* β-Si3N4(0001) functionalized with 6.0 NH2 and 6.0 NH per square nanometer, reaction N-H* + N-Si(NH2)3* → (N)2Si(NH2)2* + NH3 (condensation; following N-H* + SiCl4 → N-SiCl3* + HCl and then N-SiCl3* + NH3 → N-SiCl2(NH2)* + HCl and then N-SiCl2(NH2)* + NH3 → N-SiCl(NH2)2* + HCl and then N-SiCl(NH2)2* + NH3 → N-Si(NH2)3* + HCl; the grafted Si is bonded to one NH of the surface), 1.50 nm² cell: transition-state theory on HSE06-D3(BJ)//r2SCAN+rVV10 (remark: not checked against measurements; a higher saddle may lie on the way) decimal log of the per-second rate constant for surmounting the reaction barrier at 100 °C -16.3, decimal log of the per-second rate constant for surmounting the reaction barrier at 200 °C -10.4, decimal log of the per-second rate constant for surmounting the reaction barrier at 300 °C -6.6, decimal log of the per-second rate constant for surmounting the reaction barrier at 400 °C -3.9
* amorphous SiO2 surface bearing 4.1 OH per square nanometer, etch step (*O)2SiF2 + HF(g) + iPrOH(g) → (*O)SiF3 + *OH + CH3(CH(CH3)(OH))(g) (HF breaking the Si-O back bond, with iPrOH as the proton's relay; once the site has reacted with 1 HF), at the Si that starts bonded to F at 1.57, F at 1.58, O at 1.60 and O at 1.61 Å, whose 1.61 Å bond breaks, 1.45 nm² cell: transition-state theory on HSE06-D3(BJ)//r2SCAN+rVV10 with a ωB97M-V cluster correction (remark: r2SCAN+rVV10 missed its lab check on barriers; one patch of a glass that a learned potential made; one site of one small amorphous model; the products lie above the transition state; the surface is metastable, as it has a lower form) log10 of the rate constant in s⁻¹ for reaction from the adsorbed state at 25 °C 2.8, log10 of the rate constant in s⁻¹ for reaction from the adsorbed state at 250 °C 7.1, log10 of the rate constant in s⁻¹ for reaction from the adsorbed state at 600 °C 9.4